| formula | space group | system | theory | remark | defect formation enthalpy ΔH_f [eV] |
|---|---|---|---|---|---|
| cubic UNi4Sn | F-43m | neutral nickel antisite on the tin site (NiSn), 24-atom supercell, elemental reference states | DFT-LDA | doubtful: it includes the strain energy of another functional's geometry | -1.0 |
| trigonal NaSr2Ta3O9 | P-3m1 | neutral sodium antisite on the strontium site (NaSr), 30-atom supercell, elemental reference states | HSE | doubtful: it includes the strain energy of another functional's geometry | 0.9 |
| hexagonal CsH | P-6m2 | neutral vacancy on the cesium sublattice (VCs), Cs-rich case, periodic cell with 36 atoms | HSE | doubtful: it includes the strain energy of another functional's geometry | 3.1 |
| rhombohedral Zr2V3Al | R-3m | neutral vanadium antisite on the aluminum site, 24-atom supercell, elemental reference states | r²SCAN | - | 0.7 |
| Ti2Ir3Rh3 | P-6m2 | neutral Ir-on-Rh antisite, 24-atom cell, from the pure elements | r²SCAN | - | -0.1 |
| rhombohedral Zr4Co7Ge3Si3 | R3m | neutral cobalt antisite on the zirconium site (CoZr) (13-fold site), 34-atom supercell, elemental reference states | PET-OMat-S (machine-learned potential) | - | 2.8 |
| hexagonal MoNi3 | P63/mmc | neutral molybdenum antisite on the nickel site (MoNi), Ni-rich case, periodic cell with 24 atoms | PET-OMat-S (machine-learned potential) | - | 0.2 |
| cubic MgRhCoSi | F-43m | neutral magnesium antisite on the cobalt site (MgCo), 32-atom supercell, elemental reference states | r²SCAN | - | 1.4 |
| CaCuO2 | Cmcm | neutral Ca vacancy, 32-atom cell, from the pure elements | HSE | doubtful: it includes the strain energy of another functional's geometry | 5.9 |
| tetragonal Mg2YSnN | P4/mmm | neutral vacancy on the tin sublattice (VSn), 30-atom supercell, elemental reference states | r²SCAN | - | 3.3 |
| LiSrP | P4/nmm | neutral Li vacancy, 24-atom cell, from the pure elements | HSE | - | 2.2 |
| tetragonal La2YSb2 | P4/mbm | neutral vacancy on the antimony sublattice (VSb), 30-atom supercell, elemental reference states | optB88-vdW | doubtful: it includes the strain energy of another functional's geometry | 3.8 |
| cubic Si8C7Ge | F-43m | neutral silicon antisite on the carbon site (SiC) (site 1 of 2), 64-atom supercell, elemental reference states | HSE | doubtful: it includes the strain energy of another functional's geometry | 2.2 |
| orthorhombic WMoRu5Co | Amm2 | neutral vacancy on the ruthenium sublattice (VRu) (site 1 of 3), 32-atom supercell, elemental reference states | r2SCAN+rVV10 | - | 3.0 |
| triclinic Zr3Ta2WC6 | P1 | neutral carbon self-interstitial (C_i), 36-atom supercell, elemental reference states | PET-MAD-S 1.6 (machine-learned potential) | - | 4.2 |
| monoclinic Au2Ag3 | C2/m | neutral vacancy on the gold sublattice (VAu), Ag-rich case, periodic cell with 30 atoms | GGA-PBEsol | - | 0.9 |
| tetragonal Ca2MgAu | P4/mmm | neutral vacancy on the magnesium sublattice (VMg), 32-atom supercell, elemental reference states | r2SCAN+SOC | doubtful: it includes the strain energy of another functional's geometry | 0.6 |
| tetragonal BeGaAlTe4 | I-4 | neutral vacancy on the tellurium sublattice (VTe), 35-atom supercell, elemental reference states | PET-OMat-S (machine-learned potential) | - | 2.2 |
| tetragonal SrY2F8 | P4/mmm | neutral fluorine self-interstitial (F_i), 33-atom supercell, elemental reference states | SevenNet-0 (machine-learned potential) | - | -0.6 |
| ordered Sb2S0.5Se0.5Te2 | - | neutral vacancy on the antimony sublattice (VSb) (site 2 of 4) in a sheet, 20-atom supercell, elemental reference states | GGA-PBEsol | doubtful | 1.8 |
| stannite-type CuMn2InSe4 | - | neutral manganese self-interstitial (Mn_i), 32-atom supercell, elemental reference states | DFT-LDA | doubtful: it includes the strain energy of another functional's geometry | 1.6 |
| rhombohedral BaHf4S8 | R-3m | neutral argon at an interstitial site (Ar_i), 26-atom supercell, elemental reference states | MS-PBEl | doubtful: it includes the strain energy of another functional's geometry | 0.8 |
| orthorhombic ordered InP0.125As0.75Sb0.125 | Fmm2 | neutral phosphorus antisite on the arsenic site (PAs) (site 1 of 2), 32-atom supercell, elemental reference states | GGA-PBEsol | - | 0.0 |
| rhombohedral Ta3W4Mo | R3 | neutral tungsten antisite on the tantalum site (WTa), 32-atom supercell, elemental reference states | r²SCAN | - | 0.2 |
| ZrAuCu4 | F-43m | neutral Au-on-Cu antisite, 24-atom cell, from the pure elements | r²SCAN | - | 0.1 |
| monoclinic Sc2CoSi2 | C2/m | neutral vacancy on the scandium sublattice (VSc) (6-fold site), 30-atom supercell, elemental reference states | GAM | doubtful: it includes the strain energy of another functional's geometry | 4.0 |
| Hf3RhCoCuAl3 | P-6 | neutral Rh-on-Al antisite, 27-atom cell, from the pure elements | GGA-PBEsol | - | 0.1 |
| orthorhombic ordered AlP0.75As0.25 | Pmm2 | neutral arsenic antisite on the phosphorus site (AsP) (site 1 of 2), 32-atom supercell, elemental reference states | SevenNet-l3i5 (machine-learned potential) | - | 0.3 |
| tetragonal Cr5B2Ge | I4/mcm | neutral germanium antisite on the boron site (GeB), 32-atom supercell, elemental reference states | r²SCAN | - | 3.0 |
| rhombohedral ordered Cs1.5Na1.5As | R-3m | neutral lithium at an interstitial site (Li_i), 32-atom supercell, elemental reference states | r²SCAN | - | 0.3 |
| orthorhombic Ca5InSi2 | Fmmm | neutral calcium antisite on the indium site (CaIn), 32-atom supercell, elemental reference states | PET-OMat-S (machine-learned potential) | - | 2.3 |
| cubic CuCoCr4S8 | F-43m | neutral vacancy on the sulfur sublattice (VS) (next to 1 Co and 3 Cr), 28-atom supercell, elemental reference states | rMS-RPBEl | doubtful: it includes the strain energy of another functional's geometry | 2.3 |